compound  space group  case  theory  remark  result
SiF3CH3 adsorbed on Ni/Si-terminated NiSi(111)  -  -  detailed balance with unit sticking on optB88-vdW//rev-vdW-DF2  the same calculation in rev-vdW-DF2 missed its lab check on binding energies  log10(k_des/s⁻¹) at 200 °C 11.7; log10(k_des/s⁻¹) at 300 °C 12.2; log10(k_des/s⁻¹) at 400 °C 12.6
diamond (carbon)  -  N–O complex (N_C–O_C), minimum-energy configuration at every charge state  HSE06  -  (0/-1) thermodynamic transition level above the valence band edge 4.33 eV; pressure coefficient of ε(0/-1) − EV 4 meV/GPa; pressure coefficient of the (0/-1) transition level relative to the conduction band, as depth below the CBM 1 meV/GPa
uncovered (111) face of rhodium  -  F atom (bonded to 3 Rh of the surface) of adsorbed atomic F, adsorbed at an areal density of 1.01/nm²  PBEsol ΔSCF on r2SCAN+rVV10 geometries  not checked against measurements  F 1s binding energy shift relative to F bonded to H in gas-phase HF (work function of the adsorbate-free surface added) -6.14 eV
the gas-phase dissociative ionization e⁻ + BH(NMe2)2 → BH(NMe2)⁺ + NMe2 + 2 e⁻  -  -  B2GP-PLYP-D3(BJ)//ωB97X-D3(BJ)  not checked against measurements  thermodynamic threshold energy at 0 K 11.06 eV
gaseous CoCl2(NH2)  -  name: amidodichlorocobalt  B2GP-PLYP-D3(BJ)//ωB97X-D3(BJ)  not checked against measurements; not a one-electron transition, so may not be a spectrum's first strong band  vertical photodetachment energy of the anion 4.07 eV
orthorhombic (oIII, Pca2_1) Hf0.25Zr0.75O2 with 6.25% of its oxygen sites left vacant without charge compensation  -  fully relaxed, one Zr24Hf8O60 special quasirandom structure (SQS), single-domain, x_1 along the long axis and x_3 along P, with P referenced to fluorite  HSE06  not checked against measurements  stiffness coefficient C11 351 GPa; stiffness coefficient C22 374 GPa; stiffness coefficient C33 346 GPa; stiffness coefficient C23 120 GPa; stiffness coefficient C13 102 GPa; stiffness coefficient C12 139 GPa
reaction Cu(CH3N(CH3)CH2C(CH3)O)(dmap)* → Cu(dmap)* + CH3N(CH3)CH2C(CH3)O* on Al-terminated θ-CuAl2(001)  -  dmap: 1-dimethylamino-2-propoxide  rev-vdW-DF2  this method puts whole depositions too far uphill; a bond is so stretched that an adsorbate may be little more than its pieces  reaction energy at infinite separation of the adsorbed species -0.92 eV
zinc-blende Ge0.5Si0.5  -  C substitutional on Ge (C_Ge), ordered cell, neutral defect density 1e20 cm⁻³  HSE06 (partly with r2SCAN force constants) + T-matrix and Boltzmann transport  the same calculation in r2SCAN missed its lab check; the real, disordered material conducts heat much less well  phonon thermal conductivity kph at 300 K for a Casimir length of 20 nm 7.93 W/(m K); phonon thermal conductivity kph at 300 K for a Casimir length of 100 nm 17.7 W/(m K); phonon thermal conductivity kph at 300 K for a Casimir length of 1000 nm 39.7 W/(m K)
IrAl  Pm-3m  slip by [001] on (110), under 3% tensile strain along the plane's normal, counting the work against that constant stress  LDA on r2SCAN geometries  not checked against measurements  unstable stacking-fault energy, relaxed only along the normal 1199 mJ/m²
reaction CH3OH* → CH3* + OH* on Ir(111) precovered with 1.9 (EtCp) per nm²  -  in-plane cell area 1.61 nm²  harmonic transition-state theory on optB88-vdW//rev-vdW-DF2  the same calculation in rev-vdW-DF2 missed its lab check on clean surfaces' barriers  log10 of the rate constant of the forward reaction in s⁻¹ at 200 °C -7.6; log10 of the rate constant of the forward reaction in s⁻¹ at 300 °C -4.2; log10 of the rate constant of the forward reaction in s⁻¹ at 400 °C -1.7; log10(k_rev/s⁻¹) at 300 °C, per site at unit coverages -5.7; log10 of the probability of reaction per impinging gas molecule at 300 °C, provided the layer does not block it -14.1
gaseous LaCl2(SMe)  -  name: dichloro(methanethiolato)lanthanum  binary-encounter-Bethe (BEB) theory on Hartree-Fock orbitals with an ωB97M-V threshold  not checked against measurements; Hartree-Fock's electronic state may differ from DFT's  peak total electron-impact ionisation cross-section 17.8 Å²; peak position of the electron-impact ionization cross section 67 eV
hydroxylated (101) face of α-cristobalite SiO2 with 4.9 OH nm⁻² present as single silanols  -  band of the O-H stretch of OH bonded to Hf (the higher in wavenumber of 2 such; one mode per cell) at the reacting site after the step Hf-O-H* + SiCl4 → Hf-O-SiCl3* + HCl (earlier: HfCl4 binds at O-H and loses Cl as HCl, then H2O replaces the grafted group's Cl with OH, releasing HCl (three times)), in-plane cell area of 1.6 nm²  r2SCAN+rVV10  not checked against measurements; the product may have lower forms  infrared band strength per cell for out-of-plane polarisation 6.7 km/mol
hydrolytic Si–O scission aided by NH3(aq) in the Si(OSiH3)2(CH3)-OSiH3 cluster representing a low-k SiCOH dielectric  -  3 additional explicit water molecules, 1 M etchant, associative mechanism  ωB97M-V/SMD//B3LYP-D4  this method missed its lab check  effective activation Gibbs energy at 25 °C (maximum rise above the lowest preceding minimum, reactants included) 75.0 kJ mol⁻¹; common logarithm of the transition-state theory (TST) rate per bond per second in 1 molar etchant at 25 °C -0.3; log_10 of the per-bond second-order Eyring rate constant (M⁻¹ s⁻¹) at 25 °C in the dilute limit -0.3
the gas-phase dissociative ionization e⁻ + TiHF3 → TiHF2 + F⁺ + 2 e⁻  -  -  ωB97M-V//ωB97X-D3(BJ)  not checked against measurements  thermodynamic threshold energy at 0 K 23.24 eV
gaseous Al6(C3H7N)6H6 (C3H7N has SMILES CC(C)[N-2])  -  from the crystal with space group P-1, 4 formula units per primitive cell  rev-vdW-DF2  -  electric dipole moment 0.00 D; ⟨Al–N⟩ 1.931 Å; mean bridged Al-Al distance 2.710 Å
gas-phase dipolar dissociation e⁻ + RuCl2(CO)4 → RuCl2(CO)3⁻ + CO⁺ + e⁻  -  -  r2SCAN-D4//ωB97X-D3(BJ)  not checked against measurements  thermodynamic threshold energy at 0 K 12.13 eV
ordered Hf0.5Zr0.5O2  P2_1, monoclinic  F substitutional on O (F_O), ordered alloy, lattice site 2a, coordination shell Zr ×2, Hf ×1, O ×1 at avg. 2.21 Å  HSE06  a charge may not be stable; this method missed its lab check on levels  ZPL position for hole capture by a center of charge 0 5.26 eV; structural relaxation energy after a defect of charge 0 captures a hole 0.88 eV; mean phonon energy Eph for capture of a hole by the 0 charge state 69 meV; lower bound on the electron–phonon coupling strength (Huang–Rhys S) for hole capture at defect charge 0 12.7; classical energy barrier for hole capture by multiphonon emission at charge 0 5.44 eV; peak emission energy Eem for hole capture at charge 0 (if radiative) 4.38 eV
a-TiO2 with a surface OH coverage of 4.1 per nm²  -  reaction RuCp2 → Ru(C5H5)* + C5H5* (RuCp2 = bis(cyclopentadienyl)ruthenium), cell footprint 1.46 nm², gas pressure set to 10 Pa  transition-state theory on r2SCAN+rVV10  this method missed its lab check on sticking probabilities; a higher saddle may lie on the way; one patch of a glass that a learned potential made; the saddle covers only part of the step; with estimated vibrations  log10(ν / s⁻¹) of the reaction out of the adsorbed state at 250 °C 11.6; log10 of the rate constant from the adsorbed state in s⁻¹ at 250 °C -10.4
Si(100)-(2×1):H,NH2 (one of each per dimer, NH2 at the same end of every dimer in a row)  -  band of the symmetric N-H stretch of weakly hydrogen-bonded NH2 bonded to Si (one mode per cell) at the reacting site after the step N-H* + SiMe3(NMe2) → N-SiMe3* + HNMe2, in-plane cell area of 1.2 nm²  rev-vdW-DF2  not checked against measurements; the product may have lower forms  infrared band strength per cell for out-of-plane polarisation 3.6 km/mol
gas-phase ion-pair formation e⁻ + FeCp(CO) → FeCp⁻ + CO⁺ + e⁻  -  -  PBE0-D3(BJ)//ωB97X-D3(BJ)  not checked against measurements  thermodynamic threshold energy at 0 K 15.15 eV
pair of neutral Sr and Ir atoms in vacuum  -  lowest-energy state found, μ > 0 for Ir(δ+) polarity  scalar-relativistic r2SCAN  -  dipole moment function μ(R) at R = 0.35 Å -2.23 D; dipole moment function μ(R) at R = 0.4 Å -2.96 D; dipole moment function μ(R) at R = 0.45 Å -2.21 D; dipole moment function μ(R) at R = 0.5 Å -0.49 D; dipole moment function μ(R) at R = 0.6 Å -1.45 D; dipole moment function μ(R) at R = 0.7 Å -3.48 D
the gas-phase dissociation Ni(EtCp)⁻ → Ni⁻ + EtCp  -  -  ωB97M-V//ωB97X-D3(BJ)  not checked against measurements; a ground state's spin is unsure  ΔE_diss(0 K) 2.33 eV
solid Al(C3H9As)Cl3 (C3H9As has SMILES C[As](C)C)  -  molecular crystal, SG P21/m, 2 f.u./primitive cell, hypothetical packing modeled on the Ga analog  rev-vdW-DF2  this method missed its lab check on differences between like compounds; this functional's sublimation energies depend on the pseudopotentials  E_sub (no ZPE or thermal corrections) 107.1 kJ mol⁻¹; latent heat of sublimation at 298 K 101.8 kJ mol⁻¹; crystal dissociation energy into unrelaxed monomers 121.1 kJ mol⁻¹; ΔE_intra (crystal conformation → relaxed gas-phase conformation) -13.9 kJ mol⁻¹
diffusion of the Si self-interstitial along the metastable form of the coincidence interface of Si-terminated NiSi2(111) with N-terminated TiN(111)  -  7:12 supercell match, relative rotation 10.9°, with the strain (-2.8% and -2.8%) applied to TiN  RPBE  the same calculation in r2SCAN missed its lab check; an idealized interface; a path might leave an antisite behind; the clean interface may be only metastable  migration barrier along [-101] 1.28 eV; migration barrier along [1-21] 1.28 eV